With RPA@PBEsol//r²SCAN+rVV10, we obtain for H2O on clean Si(111)-(2×2) with adatoms and rest atoms (molecularly adsorbed at 0.65 per nm²) (remark: this method missed its lab check) an adsorption energy (negative if bound) of -0.20 eV.
Calculations on a Zn atom (bonded to 4 O; 3.47 Å from the defect) (the higher in shift of 2 such) at an O vacancy (charge +2; the missing O was bonded to 4 Zn; nearest metals Zn at 2.1 Å, Zn at 2.3 Å, Zn at 2.3 Å, Zn at 2.4 Å and Zn at 2.9 Å) in amorphous GaZnO_x (Ga/Zn = 1/5) with DFT-r2SCAN (remark: not checked against measurements; a learned potential made the glass; without the cell's charged background, about 0.2 eV higher per unit of positive charge; with the core hole its sign may differ) yield an initial-state Zn 1s binding-energy shift (relative to its element's mean in the defect-free film) of -0.02 eV and an initial-state Zn 1s binding-energy shift (relative to the same atom without the defect) of 0.06 eV.
With one-shot HSE06 on r²SCAN+rVV10 orbitals and geometries, we obtain for a free-standing (100) film of 6 cation layers cut from θ (C2/m) Al2O3 (indexed on a 11.8 × 2.9 × 5.6 Å cell, 2×1 cell, with 2 H2O taken up on each face per 33 Å² cell) (remark: not checked against measurements; sensitive to the arrangement of H; the k-mesh can miss a band edge) an electron affinity (from the bulk band edge, mean of both faces) of 0.30 eV.
With r²SCAN + T-matrix and Boltzmann transport, we obtain for a substitutional Zn atom (Zn_C) in cubic diamond (C) (1×10²⁰ cm⁻³ of defects in the -2 charge state, neglecting phonon-carrier scattering) (remark: this method missed its lab check on dopants that give free carriers) a mean phonon-defect scattering rate from the force-constant change alone (4 THz) of 0.14 ns⁻¹, a mean phonon-defect scattering rate from the force-constant change alone (6 THz) of 0.75 ns⁻¹, a mean phonon-defect scattering rate from the force-constant change alone (8 THz) of 2.6 ns⁻¹, a mean phonon-defect scattering rate from the force-constant change alone (12 THz) of 25 ns⁻¹, a mean phonon-defect scattering rate from the force-constant change alone (16 THz) of 180 ns⁻¹ and a mean phonon-defect scattering rate from the force-constant change alone (24 THz) of 95 ns⁻¹.
With r²SCAN + Landauer transport, we obtain for the Σ3 (552)/(112)[1-10] asymmetric tilt grain boundary in CsCl-type NiAl (remark: this method missed its lab check on pure metals' clean boundaries; a lower structure may exist) a specific resistance of 0.734 fΩ m², a mean electron reflection probability (incident from the (552) grain) of 43.7 %, a mean electron reflection probability (incident from the (112) grain) of 43.3 % and a Landauer conductance per area of 0.5928 ×10¹⁵ S/m².
With r²SCAN+rVV10, we obtain for the band of the symmetric C-H stretch of CH3 bonded to N (the lower in wavenumber of 2 such; 2 modes per cell) at the reacting site after the step Ge-H* + Hf(NEtMe)4 → Ge-Hf(NEtMe)3* + HNEtMe on Ge(100)-(2×1), with one H on each dimer atom (1.3 nm² cell) (remark: the product may have lower forms) a harmonic wavenumber of the band's lowest mode of 2902 cm-1 and a harmonic wavenumber of the band's highest mode of 2908 cm-1.
With r²SCAN+rVV10, we obtain for wz-GaN with a cation-site Gd concentration of 16.7% ((0001) film, +2% epitaxial strain, one Ga40Gd8N48 SQS supercell, single-domain state) (remark: not checked against measurements) a piezoelectric constant e33 of 1.58 C/m², a piezoelectric constant e31 of -0.42 C/m², a piezoelectric constant e15 of -0.23 C/m² and a piezoelectric constant e31,f of a clamped film of -1.03 C/m².
Calculations on the gas-phase dissociative electron attachment e⁻ + SnH3(NHtBu) → SnH3 + NHtBu⁻ with r²SCAN-D4//ωB97X-D3(BJ) (remark: not checked against measurements) yield a thermochemical threshold energy at 0 K of 1.98 eV.
Calculations on a substitutional Fe impurity at the Zr site (Fe_Zr) in m-ZrO2 (charge +1, spin 5/2, about C1 symmetry, nucleus: Zr with 7 O at 2.04 to 2.29 Å, 3.15 Å from the atom with the most spin) with r²SCAN on HSE06 geometries (remark: hardly checked against measurements for such a metal; the isotropic part is numerically unsure by about 3 MHz; the isotropic part lacks core polarization; in a test radical the isotropic part was over 25% off the all-electron value) yield an isotropic ⁹¹Zr hyperfine coupling a of -2.34 MHz.
With ωB97M-V/SMD//B3LYP-D4 with no outer waters, we obtain for the aqueous conversion of [Ni(C2H3O2)2(H2O)3] (distorted octahedral, triplet, ligand bound by 3 carboxyl O) to [Ni(C2H3O2)2(H2O)4] (octahedral, triplet, ligand bound by 2 carboxyl O) (balanced by liquid water; ligand, in any protonation state: acetate) (remark: not checked against measurements) a standard Gibbs energy change at 25 °C of 2.6 kJ/mol.
With ωB97M-V//ωB97X-D3(BJ), we obtain for the breakup of free GeF2(NH2)2⁺ into the NH2⁺ fragment ion and its neutral partner GeF2(NH2) (remark: not checked against measurements) a dissociation energy at 0 K of 4.97 eV.
With ωB97M-V//ωB97X-D3(BJ), we obtain for the gas-phase reaction e + PO2Cl → PO2 + Cl⁺ + 2e (remark: not checked against measurements) a thermochemical threshold energy at 0 K of 16.48 eV.
With DD-r²SCAN, we obtain for a H–P defect pair (H_i–P_Si) in 4H-SiC (ground-state configuration in each charge state) (remark: the pair may not be bound; not checked against measurements) a lowest principal value of the elastic dipole (positive if it expands the crystal) (charge +2, Fermi level at the valence band top) of -5.7 eV, a middle principal value of the elastic dipole (positive if it expands the crystal) (charge +2, Fermi level at the valence band top) of 0.2 eV and a highest principal value of the elastic dipole (positive if it expands the crystal) (charge +2, Fermi level at the valence band top) of 4.5 eV.
Calculations on a Zn atom (bonded to 5 O; 3.50 Å from the defect) at an O vacancy holding one H (charge +1; as H on metal; the missing O was bonded to 3 In; nearest metals In at 2.1 Å, In at 2.3 Å, In at 2.5 Å, In at 3.1 Å and In at 3.2 Å) in amorphous In-Zn oxide (In:Zn = 5:1) with HSE06 on r²SCAN geometries (remark: such values missed their lab check; a learned potential made the glass) yield a quadrupole coupling C_Q of ⁶⁷Zn of 32.4 MHz.
With PBE0-D3(BJ)/SMD//B3LYP-D4, we obtain for the aqueous cleavage of the Si-H bond of Si(OSiH3)(SiH3)2-H (a cluster model of silicon's native oxide) by F⁻ (1 M etchant, 3 more waters treated explicitly, associative channel) (remark: this method missed its lab check) a Gibbs energy barrier at 25 °C (largest rise from the reactants or any minimum reached first) of 81.6 kJ/mol and a log10 of the Eyring rate per bond in s⁻¹ (25 °C, 1 mol/L of etchant) of -1.5.
With PW6B95-D3(BJ)//ωB97X-D3(BJ), we obtain for the gas-phase ligand exchange Ir(MeCp)(chd) + AlH3 → IrH(chd) + AlH2(MeCp) (chd: 1,3-cyclohexadiene) (remark: not checked against measurements) a transition-state enthalpy at 298 K (relative to the separated reactants, singlet path, step 1 of 2) of 13.8 kJ/mol.
Calculations on a Zn atom (bonded to 4 O at 1.98 to 2.10 Å) in low-density a-InGaZnO4 model with ρ = 4.75 g·cm⁻³ (defect-free quenched configuration #7) with DFT-r2SCAN (remark: such values missed their lab check; a learned potential made the glass) yield a quadrupole coupling C_Q of ⁶⁷Zn of 13.4 MHz and a field-gradient asymmetry η of 0.68.
Calculations on Pca2₁ Hf0.5Zr0.5O2 with 6.25% Ti on the cation sites ((111) thin film, in-plane biaxial strain +2%, one Hf15Zr15Ti2O64 quasirandom supercell, homogeneous ferroelectric switching with the path passing through the tetragonal polymorph) with r²SCAN+rVV10 (remark: this method missed its lab check; real films switch at far lower fields) yield an intrinsic coercive field from the path's steepest slope (forward) of 10.4 MV/cm and an intrinsic coercive field from the path's steepest slope (backward) of 10.3 MV/cm.
Calculations on the short-circuited Ru(0001)/Pca2_1-Hf0.5Zr0.5O2(111)/Ru(0001) heterostructure (6 cation planes thick, ordered alloy, hcp Ru strained to fit the film, abrupt single-domain model, polarization counted from cubic fluorite, with 1/2 O added for each outermost cation at its top interface, polarized away from the top interface, planes counted from the interface that the polarization points away from) with r²SCAN+rVV10 (remark: not checked against measurements) yield an out-of-plane polar cation-anion offset in cation plane 1 of 0.17 Å, an out-of-plane polar cation-anion offset in cation plane 2 of 0.15 Å, an out-of-plane polar cation-anion offset in cation plane 3 of 0.16 Å, an out-of-plane polar cation-anion offset in cation plane 4 of 0.16 Å, an out-of-plane polar cation-anion offset in cation plane 5 of 0.16 Å and an out-of-plane polar cation-anion offset in cation plane 6 of 0.20 Å.
With DFT-HSE06, we obtain for a Si vacancy defect near the (001) Si/Si4O5N2 interface (in Si, d = 3.3 Å from interface 2, site CN = 4 (Si), E_F − E_V(Si) = 0, referenced to Si) (remark: one site in one model; includes a wider rearrangement of the stack; not converged with the cell's size; not checked against measurements) a formation energy (charge +2) of 2.79 eV.
Calculations on Hf4CuSi4 (space group C2/m) (r2SCAN-relaxed structure, b < c < a) with r²SCAN + Boltzmann transport with a constant mean free path (remark: this method missed its lab check) yield an apparent carrier density from the size of the mean Hall coefficient at 295 K of 0.932 ×10²² cm⁻³ and a Hall mobility at 295 K per nm of mean free path of 3.14 cm²/(V s).
With r²SCAN+rVV10, we obtain for the reaction [C4H9O3P]H* + Hf(NMe2)4 → [C4H9O3P]Hf(NMe2)3* + HNMe2 (Hf(NMe2)4 = tetrakis(dimethylamido)hafnium) at a full inhibitor layer of butylphosphonic acid (bound by BuPO3H2 + OH* → PC4H10O3* + H2O; 0.7 per nm²) on SiOCH model surface of methylated a-SiO2 (2.8 Si-CH3/nm², 1.4 OH/nm²) (cell footprint 1.45 nm²) (remark: not checked against measurements; one patch of a glass that a learned potential made; the slab may have a lower form) a reaction energy (from the separated reactants to the adsorbed products) of -2.59 eV and a reaction energy (from the separated reactants to the separated products) of -1.74 eV.
With r²SCAN+rVV10, we obtain for the ligand transfer Cl* + Al(CH3)3 → CH3* + AlCl(CH3)2, which hands CH3 to a top Hf atom (originally bonded to 4 O and 3 Cl) on Cl-terminated m-HfO2(-111) (9.2 Cl nm⁻²) (simulation cell with a 1.31 nm² cross-section parallel to the surface) (remark: includes the strain of a crowded layer) a Bader charge of the reacting Cl atom at the transition state of -0.81 e, a Bader charge of the reacting Al atom at the transition state of 2.38 e and a Bader charge of the reacting C atom at the transition state of -0.68 e.
Calculations on polar orthorhombic HfO2 (space group 29) with cation-site Ba at 3.12% and compensating O vacancies on 1.56% of the O sublattice ((111) thin film, in-plane biaxial strain +1%, one Hf31BaO63 quasirandom supercell, homogeneous ferroelectric switching with the path passing through the tetragonal polymorph) with HSE06 on r²SCAN+rVV10 geometries (remark: not checked against measurements; the tetragonal structure is distorted) yield a switching barrier of 72.6 meV per formula unit.
Calculations on the reaction Mo(EtCp)2* + O* → Mo(cyclo[C(CH2CH2)CHCHCHCH])(EtCp)* + OH* on Mo(110) with rev-vdW-DF2 yield a C-H distance in the transition state (breaking bond) of 1.59 Å, a H-O distance in the transition state (forming bond) of 1.10 Å, a magnitude of the transition state's imaginary frequency (rigid slab) of 540 cm-1, a net Bader charge on the adsorbate in the transition state of -2.22 e and a zero-point correction to the forward barrier of -0.12 eV.
With RPBE//rev-vdW-DF2, we obtain for chlorine abstraction from adsorbed Al(CH3CH(CH2)CH3)2Cl by the aluminum/iridium-terminated (110) face of IrAl to leave Al(CH3CH(CH2)CH3)2 and Cl on the surface (remark: an adsorbate has partly split; the saddle has no imaginary mode on a rigid slab; the saddle is mainly another motion than the bond's breaking) an activation barrier from the adsorbed reactant of 0.17 eV.
Calculations on a Ge atom (bonded to 4 Ge at 2.45 to 2.47 Å; 8.0 Å into the Ge from the interface) in a stack of N-incorporated GeO2 on Ge(001) with DFT-HSE06 (remark: one small model of the interface) yield an intrinsic-atomic-orbital (IAO) charge of Ge (ground state) of 0.00 e.
With DFT-PBEsol, we obtain for the band of the twist of CH2 bonded to C and three Ru (mixed with the wag of CH2 bonded to C and three Ru; one mode per cell) at the reacting site before the step Et* + H* → C2H6 (earlier: C2H6 dissociates at a bond to H) on Ru(0001) with no preadsorbed species (cell covering 1.0 square nanometres) (remark: not checked against measurements) an infrared intensity (per cell, field normal to the surface) of 1.1 km/mol.
Calculations on the aqueous cleavage of the Ge-S bond of Ge(OH)3-SGeH3 (a cluster model of sulfur-passivated germanium) by acid hydrolysis with H3O⁺ (3 further explicit waters, etchant at 1 mol/L, associative path) with ωB97M-V/SMD//B3LYP-D4 (remark: this method missed its lab check; probably too high, as the hydronium must stay beside the bond) yield a Gibbs energy barrier at 25 °C (largest rise from the reactants or any minimum reached first) of 104.0 kJ/mol, a log10 of the Eyring rate per bond in s⁻¹ (25 °C, 1 mol/L of etchant) of -5.4 and a log10 of the second-order Eyring rate constant per bond in L mol⁻¹ s⁻¹ (25 °C, dilute limit) of -5.4.
Calculations on a single gas-phase pair of neutral Ti and Sb atoms (collision: head-on, energy: CM frame, electronic state: lowest found) with scalar-relativistic CCSD(T) (remark: not checked against measurements) yield a distance of closest approach (at 100 eV) of 1.132 Å, a distance of closest approach (at 300 eV) of 0.856 Å and a distance of closest approach (at 1000 eV) of 0.609 Å.
With r²SCAN+rVV10, we obtain for single Fe atom on suspended single-layer 1T-TiS2 with one V_S in the top face (as-landed position, atom supplied from below) (remark: this method missed its lab check) a height above the sheet's mid-plane of -1.59 Å.
With ωB97M-V//ωB97X-D3(BJ), we obtain for gaseous PtMe(cod) (name: (1,5-cyclooctadiene)(methyl)platinum) a C 2p share of the orbital emptied by vertical ionization of 35 %, a Pt 5d share of the orbital emptied by vertical ionization of 32 %, a Pt 6s share of the orbital emptied by vertical ionization of 24 %, a share of the orbital emptied by vertical ionization that lies outside the free atoms' occupied shells of 4 % and a root-mean-square radius of the orbital emptied by vertical ionization of 1.9 Å.